Task: estimate the DFT (r2SCAN) result for F trapped at a vacancy of Ir in IrO2 (P42/mnm) (F next to 2 Ir and 1 O, host O displaced off the lattice sites) (remark: not checked against measurements).
Answer: Eb of interstitial F to the vacancy (no ZPE, Eb > 0 for attraction) 1.38 eV and vacancy trapping energy of interstitial fluorine with zero-point correction (positive when trapping is favorable) 1.39 eV

Q: What does ωB97X-D3(BJ) give for gaseous SnCl3(NMe2)⁻ (doublet, anion of: trichloro(dimethylamido)tin)?
A: The Hirshfeld charge q(Sn) is 0.40 e, the Hirshfeld (stockholder) charge of each Cl atom is -0.35 e, the NMe₂ fragment Hirshfeld charge is -0.33 e, the unpaired spin population on tin from Hirshfeld analysis is 0.44, the lowest Hirshfeld spin population on a single Cl atom is 0.13 and the max. Hirshfeld spin on any one Cl atom is 0.19.